Calculated properties

DFT (r2SCAN) gives ordered CdSe0.8S0.2 in P3m1 a net spin moment of 0.00 μB/atom.